DFT results

We ran PET-MAD-S 1.6 (machine-learned potential) on Hg4S3Se (I4/mmm) and found that its formation energy is -0.1 eV/atom.
We ran GGA-PBEsol on NbRuP (F-43m) and found that its formation energy is -0.6 eV/atom.
When K2AcYSe4 (P2/m) is calculated with MACE-MPA-0 (machine-learned potential), the formation energy is -1.8 eV/atom.
When Rb2NaRhI4Br2 (C2/m) is calculated with r2SCAN+D3(BJ), the formation energy is -1.4 eV/atom.
When LiLa2CuO2S2 (P-4m2) is calculated with r²SCAN, the formation energy is -2.5 eV/atom.
When Hf3Zr3AuSn (R3) is calculated with GGA-PBEsol, the formation energy is -0.4 eV/atom.
We ran r2SCAN+rVV10 on CdCuO2 (I-42d) and found that its formation energy is -0.8 eV/atom.
When ScAg5Si (P4/mmm) is calculated with GGA-PBEsol, the formation energy is 0.0 eV/atom.
We ran TM on Be2HgZn3O6 (P3m1) (remark: doubtful: it includes the strain energy of another functional's geometry) and found that its formation energy is -1.5 eV/atom.
We ran GGA-PBEsol on GeSi7C2 (R3m) and found that its formation energy is 0.3 eV/atom.
When CaGa2P2O7 (R32) is calculated with r2SCAN+rVV10, the formation energy is -2.2 eV/atom.
We ran LDA on NbIrCuAl (F-43m) and found that its formation energy is -0.5 eV/atom.